{"formula": "amorphous mixed oxide of indium, gallium and zinc in the atomic proportions 5:1:6", "case": "Zn atom (with a share of the trapped electrons; neighbours O at 2.05, 2.13 and 2.17 Å; nearest metal Zn at 2.60 Å; 1.56 Å from the defect) at an O vacancy (charge 0; the missing O was bonded to 4 Zn; nearest metals Zn at 1.5 Å, Zn at 1.6 Å, Zn at 1.7 Å, Zn at 2.9 Å and Zn at 3.2 Å)", "xc": "r2SCAN", "remark": "a learned potential made the glass", "change in s-orbital occupation in the atomic sphere relative to the same atom in the defect-free structure": 0.10}
{"formula": "amorphous Ga-Zn oxide (Ga:Zn = 1:2)", "case": "Zn atom (with a share of the trapped electrons; neighbours O at 1.94, 2.00 and 2.09 Å; nearest metal Ga at 2.40 Å; 4.02 Å from the defect) at interstitial H (charge -1; as a hydroxyl; nearest metals Zn at 2.2 Å, Zn at 2.4 Å, Zn at 2.5 Å, Zn at 2.6 Å and Zn at 2.7 Å)", "xc": "r2SCAN", "remark": "a learned potential made the glass; metals trap two of the electrons, and in HSE06 such forms are almost never as stable as charge +1; includes a lasting rearrangement of the glass", "change in s-orbital occupation in the atomic sphere relative to the same atom in the defect-free structure": 0.11}
{"formula": "non-crystalline In-Ga oxide of metal composition In:Ga = 2:1", "case": "In atom (with a share of the trapped electrons; neighbours O at 2.12, 2.25, 2.27 and 2.29 Å; nearest metal Ga at 2.75 Å; 1.97 Å from the defect) at an O vacancy holding one H (charge -1; as H on metal; the missing O was bonded to 2 In and 1 Ga; nearest metals Ga at 1.5 Å, In at 2.0 Å, In at 2.6 Å, In at 3.2 Å and Ga at 3.2 Å)", "xc": "r2SCAN", "remark": "a learned potential made the glass; it may ionize in a larger cell; metals trap two of the electrons, and in HSE06 such forms are almost never as stable as charge +1", "change in s-orbital occupation in the atomic sphere relative to the same atom in the defect-free structure": 0.15}
{"formula": "non-crystalline In-Zn oxide of metal composition In:Zn = 1:5", "case": "In atom (with a share of the trapped electrons; neighbours O at 2.18, 2.22 and 2.24 Å; H at 2.45 Å; nearest metal Zn at 2.98 Å; 1.72 Å from the defect) at an O vacancy holding one H (charge -1; as H on metal; the missing O was bonded to 2 In and 1 Zn; nearest metals In at 1.7 Å, Zn at 1.8 Å, In at 2.6 Å, Zn at 2.8 Å and In at 3.0 Å)", "xc": "r2SCAN", "remark": "a learned potential made the glass; it may ionize in a larger cell; metals trap two of the electrons, and in HSE06 such forms are almost never as stable as charge +1", "change in s-orbital occupation in the atomic sphere relative to the same atom in the defect-free structure": 0.18}
{"formula": "amorphous mixed oxide of indium, gallium and zinc in the atomic proportions 3:2:1", "case": "Zn atom (with a share of the trapped electrons; neighbours O at 2.01, 2.09 and 2.11 Å; nearest metal Ga at 2.65 Å; 1.59 Å from the defect) at an O vacancy (charge 0; the missing O was bonded to 1 In, 1 Ga and 1 Zn; nearest metals Zn at 1.6 Å, Ga at 1.6 Å, In at 2.2 Å, Ga at 3.2 Å and Ga at 3.7 Å)", "xc": "r2SCAN", "remark": "a learned potential made the glass", "change in s-orbital occupation in the atomic sphere relative to the same atom in the defect-free structure": 0.05}
{"formula": "amorphous mixed oxide of indium, gallium and zinc in the atomic proportions 1:3:6", "case": "Ga atom (with a share of the trapped electrons; neighbours O at 1.88, 1.91 and 1.92 Å; nearest metal Zn at 2.56 Å; 1.56 Å from the defect) at an O vacancy (charge 0; the missing O was bonded to 1 Ga and 3 Zn; nearest metals Zn at 1.4 Å, Ga at 1.6 Å, Zn at 2.4 Å, Zn at 2.6 Å and Zn at 3.3 Å)", "xc": "r2SCAN", "remark": "a learned potential made the glass; includes a lasting rearrangement of the glass", "change in s-orbital occupation in the atomic sphere relative to the same atom in the defect-free structure": 0.09}
{"formula": "amorphous mixed oxide of indium, gallium and zinc in the atomic proportions 4:1:1", "case": "In atom (with a share of the trapped electrons; neighbours O at 2.01, 2.16 and 2.19 Å; nearest metal In at 2.74 Å; 4.03 Å from the defect) at interstitial H (charge -1; as a hydroxyl; nearest metals In at 2.6 Å, In at 2.7 Å, In at 2.7 Å, In at 3.0 Å and In at 3.1 Å)", "xc": "r2SCAN", "remark": "a learned potential made the glass; it may ionize in a larger cell; metals trap two of the electrons, and in HSE06 such forms are almost never as stable as charge +1", "change in s-orbital occupation in the atomic sphere relative to the same atom in the defect-free structure": 0.18}
{"formula": "low-density non-crystalline InGaZnO4 (mass density 4.75 g/cm³)", "case": "In atom (with a share of the trapped electrons; neighbours O at 2.16, 2.23, 2.25, 2.41 and 2.43 Å; nearest metal Zn at 2.91 Å; 1.75 Å from the defect) at an O vacancy holding one H (charge -1; as H on metal; the missing O was bonded to 3 In; nearest metals In at 1.7 Å, In at 1.7 Å, In at 2.2 Å, Zn at 3.1 Å and Zn at 3.3 Å)", "xc": "r2SCAN", "remark": "a learned potential made the glass; it may ionize in a larger cell; metals trap two of the electrons, and in HSE06 such forms are almost never as stable as charge +1", "change in s-orbital occupation in the atomic sphere relative to the same atom in the defect-free structure": 0.11}
{"formula": "amorphous In-Ga oxide (In:Ga = 3:1)", "case": "In atom (with a share of the trapped electrons; neighbours O at 2.12, 2.18, 2.19, 2.22 and 2.29 Å; nearest metal In at 3.07 Å; 2.4 Å from the defect) at an O vacancy (charge 0; the missing O was bonded to 4 In; nearest metals In at 1.7 Å, In at 2.2 Å, In at 2.4 Å, In at 2.8 Å and In at 3.3 Å)", "xc": "r2SCAN", "remark": "a learned potential made the glass; it may ionize in a larger cell", "change in s-orbital occupation in the atomic sphere relative to the same atom in the defect-free structure": 0.05}
{"formula": "amorphous Ga2O3", "case": "Ga atom (with a share of the trapped electrons; neighbours O at 1.87, 1.87 and 1.92 Å; nearest metal Ga at 2.33 Å; 2.49 Å from the defect) at interstitial H (charge -1; as a hydroxyl; nearest metals Ga at 2.5 Å, Ga at 2.5 Å, Ga at 2.8 Å, Ga at 2.9 Å and Ga at 3.1 Å)", "xc": "r2SCAN", "remark": "a learned potential made the glass; metals trap two of the electrons", "change in s-orbital occupation in the atomic sphere relative to the same atom in the defect-free structure": 0.10}
{"formula": "non-crystalline In-Ga oxide of metal composition In:Ga = 1:2", "case": "Ga atom (with a share of the trapped electrons; neighbours O at 1.84, 1.89 and 1.94 Å; nearest metal In at 2.74 Å; 1.8 Å from the defect) at an O vacancy (charge 0; the missing O was bonded to 2 In and 1 Ga; nearest metals In at 1.8 Å, Ga at 1.8 Å, In at 2.5 Å, Ga at 3.6 Å and Ga at 3.6 Å)", "xc": "r2SCAN", "remark": "a learned potential made the glass", "change in s-orbital occupation in the atomic sphere relative to the same atom in the defect-free structure": 0.07}
{"formula": "amorphous mixed oxide of indium, gallium and zinc in the atomic proportions 5:1:3", "case": "In atom (with a share of the trapped electrons; neighbours O at 2.08, 2.25 and 2.37 Å; nearest metal Zn at 2.81 Å; 2.73 Å from the defect) at interstitial H (charge -1; as a hydroxyl; nearest metals In at 2.3 Å, Zn at 2.5 Å, In at 2.5 Å, In at 2.7 Å and Zn at 3.0 Å)", "xc": "r2SCAN", "remark": "a learned potential made the glass; metals trap two of the electrons, and in HSE06 such forms are almost never as stable as charge +1; includes a lasting rearrangement of the glass", "change in s-orbital occupation in the atomic sphere relative to the same atom in the defect-free structure": 0.22}
{"formula": "non-crystalline Ga-Zn oxide of metal composition Ga:Zn = 5:1", "case": "Ga atom (with a share of the trapped electrons; neighbours O at 1.88, 1.94 and 2.08 Å; nearest metal Ga at 2.38 Å; 4.11 Å from the defect) at interstitial H (charge -1; as a hydroxyl; nearest metals Ga at 2.4 Å, Ga at 2.5 Å, Ga at 2.9 Å, Ga at 3.0 Å and Ga at 3.2 Å)", "xc": "r2SCAN", "remark": "a learned potential made the glass; metals trap two of the electrons; includes a lasting rearrangement of the glass", "change in s-orbital occupation in the atomic sphere relative to the same atom in the defect-free structure": 0.12}
{"formula": "amorphous mixed oxide of indium, gallium and zinc in the atomic proportions 2:3:1", "case": "Ga atom (with a share of the trapped electrons; neighbours O at 1.88, 1.91 and 1.95 Å; nearest metal In at 2.65 Å; 1.81 Å from the defect) at an O vacancy (charge 0; the missing O was bonded to 1 In and 2 Ga; nearest metals In at 1.3 Å, Ga at 1.8 Å, Ga at 2.4 Å, In at 3.3 Å and Zn at 3.5 Å)", "xc": "r2SCAN", "remark": "a learned potential made the glass", "change in s-orbital occupation in the atomic sphere relative to the same atom in the defect-free structure": 0.09}
{"formula": "non-crystalline In-Zn oxide of metal composition In:Zn = 1:3", "case": "Zn atom (with a share of the trapped electrons; neighbours O at 2.06 and 2.08 Å; H at 1.60 Å; nearest metal Zn at 2.61 Å; 1.48 Å from the defect) at an O vacancy with one H 2.5 Å away (charge -1; as H on metal; the missing O was bonded to 1 In and 3 Zn; the metals nearest to the vacant site are Zn at 1.5 Å, Zn at 1.7 Å, In at 2.1 Å, Zn at 2.1 Å and Zn at 3.1 Å)", "xc": "r2SCAN", "remark": "a learned potential made the glass; it may ionize in a larger cell; metals trap two of the electrons, and in HSE06 such forms are almost never as stable as charge +1", "change in s-orbital occupation in the atomic sphere relative to the same atom in the defect-free structure": 0.12}